DFT results

r2SCAN+D3(BJ) gives ZrSnS$_{4}$ (No. 12) a lattice parameter a of 13.33 Å, a lattice constant b of 3.654 Å, a c-axis length of 6.410 Å, a volumetric mass density of 4.058 g/cm³, an avg. NN distance r$_{NN}$ of 2.555 Å and a β (conventional cell) of 117.5 degrees.

HSE gives AgInSeS (No. 160) (superlattice with a 1 + 1 repeat) a ΔH$_{f}$ of -0.45 eV atom⁻¹.

r²SCAN predicts that LaYIr2Zn (Pmmn) (2 + 2 superlattice) has a volumetric mass density of 10.72 g/cm³, an avg. NN distance r$_{NN}$ of 2.735 Å, a lattice parameter a of 5.902 Å, a lattice constant b of 8.467 Å, a c-axis length of 8.401 Å and an average distance between La and its 15 nearest neighbours of 3.335 Å.

SevenNet-l3i5 (machine-learned potential) predicts that NbMoNi$_{6}$ (No. 164) (superlattice with a 2 + 2 repeat) has a Voigt–Reuss–Hill shear modulus of 45.32 GPa, an isotropic Young's modulus in the Voigt–Reuss–Hill (VRH) scheme of 126.8 GPa, a Hill-averaged Poisson ratio of 0.399, a polycrystalline P-wave velocity of 5.398 km s⁻¹, an aggregate shear-wave velocity V$_{S}$ of 2.210 km s⁻¹ and an elastic-constant Debye temperature T$_{D}$ of 324.4 K.

r²SCAN gives ordered Mo$_{0.5}$W$_{0.5}$Si$_{0.5}$Ge$_{1.5}$ (No. 38) (superlattice with a 1 + 1 repeat) a volumetric mass density of 9.949 g/cm³, an avg. NN distance r$_{NN}$ of 2.639 Å, a lattice parameter a of 4.660 Å, a lattice constant b of 4.657 Å, a c-axis length of 8.088 Å and an average distance between W and its 10 nearest neighbours of 2.688 Å.

r²SCAN gives BaSrCoGe (No. 6) (superlattice with a 2 + 2 repeat) a density of electronic states g(E) within roughly 0.4 eV on either side of the Fermi level of 1.050 states/eV per atom.

mBEEF predicts that TaMoN (P4/nmm) has a density of electronic states g(E) within roughly 0.4 eV on either side of the Fermi level of 0.276 states/eV per atom.

rVV10 predicts that a 2D sheet of SnHgSe$_{2}$ (2L, θ = 0°, Se-over-hollow registry) has a bilayer E$_{bind}$ per unit area of 0.349 J m⁻².

r²SCAN gives TaMnFe (No. 74) (remark: doubtful: a missing or small moment may come from starting with too little spin, or none) a ΔH$_{f}$ of 0.13 eV atom⁻¹.

SCAN predicts that ordered MgSnSb$_{0.5}$P$_{0.5}$As (No. 1) (superlattice with a 2 + 2 repeat) has an electron band mass of 0.09 m0.

HSE12s predicts that Hf$_{3}$Ru$_{2}$Ir (No. 123) has a calculated VBM–CBM gap of 0.00 eV.

HSE gives ordered Ba$_{0.5}$Sr$_{0.5}$CdSb$_{2}$ (No. 99) (superlattice with a 3 + 3 repeat) an atomic volume of 31.0 Å^3/atom.

Experimentally, La2O3 (P-3m1) has a = 3.939, c = 6.128 Å (A-type) and a density of 6.51 g/cm³ (theoretical full density). HSE gives hexagonal La$_{2}$O$_{3}$ a lattice parameter a of 3.919 Å, a c-axis length of 6.139 Å, a volumetric mass density of 6.626 g/cm³, an avg. NN distance r$_{NN}$ of 2.430 Å and an average distance between La and its 7 nearest neighbours of 2.527 Å.

GGA-PBEsol gives VIr$_{2}$ (No. 12) a calculated VBM–CBM gap of 0.00 eV.

GGA-PBEsol predicts that SrNiRuSiGe (No. 44) (superlattice with a 1 + 1 repeat) has a ΔH$_{f}$ of -0.58 eV atom⁻¹.

r²SCAN gives SrCaPd$_{2}$Ga (No. 3) (superlattice with a 2 + 2 repeat) a density of electronic states g(E) within roughly 0.4 eV on either side of the Fermi level of 0.453 states/eV per atom.